Compound; Space group; Functional; Result
Ti6Rh7Al16; Fm-3m; r2SCAN meta-GGA; "minimum rhodium–aluminum bond distance d_min 2.46 Å; minimum titanium–aluminum bond distance d_min 2.72 Å"
LaAgGeTe3; P21/m; r2SCAN+rVV10; "4d-projected electron count per Ag site in the occupied bands 9.9; mean energy of the filled silver 4d states measured from the valence band edge -4.29 eV; 5d-projected electron count per La site in the occupied bands 1.9; 4f-projected electron count per La site in the occupied bands 0.2; mean energy of the filled lanthanum 4f states measured from the valence band edge -1.37 eV; 4s-projected electron count per Ge site in the occupied bands 1.9"
cubic KCdF3; Pm-3m; r2SCAN meta-GGA; "minimum cadmium–fluorine bond distance d_min 2.19 Å; minimum potassium–fluorine bond distance d_min 3.10 Å"
SrIr2Sn2; P4/nmm; r2SCAN meta-GGA; "unscreened plasma energy of the conduction electrons 3.61 eV; lowest principal unscreened plasma frequency 2.13 eV; lowest volume plasmon energy Ep 12.61 eV; −Re(ε)/Im(ε) at a wavelength of 633 nm 0.31; αs (opaque sample) 40 %; T_vis of a 10 nm film 32 %"
La2Pt; Pnma; r2SCAN meta-GGA; "N(EF) with SOC 0.98 per eV per atom; binding energy per atom relative to free atoms (SOC included) 5.17 eV per atom"
MgCd2Se2S; Cmc21; r2SCAN+rVV10 shifted to the HSE06 gap; "zero-frequency electronic refractive index 2.28; high-frequency dielectric constant ε∞ 5.20; real part of the complex refractive index at 589 nm 2.44; optical birefringence (λ → ∞) 0.007; double refraction for 589 nm light 0.007; energy at which direct absorption first reaches 1 per micrometre 2.51 eV"
Mg2ScNb3N6; C2/m; r2SCAN meta-GGA; "reflectance at 450 nm 26 %; reflectance at 550 nm 27 %; reflectance at 633 nm 47 %; reflectance at 650 nm 50 %"
InHfSbO6; P-31c; HSE06 hybrid DFT; calculated bandgap 4.0 eV
CaRhAs2; I4/mmm; r2SCAN meta-GGA; Fermi-level density of states 0.45 per eV per atom
Ca2CeO4; Pbam; HSE06 hybrid DFT; calculated bandgap 4.1 eV
Y2Pd4InSn3; P-4m2; r2SCAN meta-GGA; "imaginary part of the dielectric constant due to interband transitions at 3 eV 9.2; imaginary part of the dielectric constant due to interband transitions at 5 eV 6.2"
CaPt2InSn; P21/m; r2SCAN meta-GGA; "elastic stiffness C11 131 GPa; elastic stiffness C12 78.0 GPa; elastic stiffness C13 95.0 GPa; elastic stiffness C22 121 GPa; elastic stiffness C23 91.9 GPa; elastic stiffness C33 109 GPa"
Mg(VO)2(PO4)2; C2; r2SCAN+U shifted to the HSE06 gap; "energy at which direct absorption first reaches 1 per micrometre 3.94 eV; calculated absorption onset relative to the band gap 0.31 eV; energy at which direct absorption first reaches 10 per micrometre 6.67 eV; absorption coefficient at 589 nm from direct transitions 0.00 per μm; limiting efficiency of a 0.5-micrometre-thick solar cell based on the direct absorption spectrum 0.1 %"
MgAg; Pnma; r2SCAN meta-GGA; "hyperbolic window width 0.00 eV; average interband ε₂ between 800 and 2500 nm 46"
Y4Au9Al13; P-6m2; r2SCAN meta-GGA; N(EF) with SOC 0.35 per eV per atom
Zr2RhAs; P21/m; r2SCAN meta-GGA; "imaginary part of the dielectric constant due to interband transitions at 0.5 eV 67; imaginary part of the dielectric constant due to interband transitions at 0.75 eV 34; imaginary part of the dielectric constant due to interband transitions at 1 eV 28; imaginary part of the dielectric constant due to interband transitions at 1.25 eV 24; imaginary part of the dielectric constant due to interband transitions at 1.5 eV 19; imaginary part of the dielectric constant due to interband transitions at 2 eV 17"